non-crystalline InGaZnO4, O atom (bonded to 1 In, 1 Ga and 2 Zn; 2.82 Å from the defect) at an O vacancy holding one H (charge +1; as H on metal; the missing O was bonded to 2 In, 1 Ga and 1 Zn; nearest metals Ga at 1.7 Å, In at 2.4 Å, Zn at 2.6 Å, In at 2.8 Å and Zn at 3.2 Å) | LAK on r²SCAN geometries (remark: such values missed their lab check; a learned potential made the glass; the sign means little, as η is near 1) | quadrupole coupling C_Q of ¹⁷O: 2.77 MHz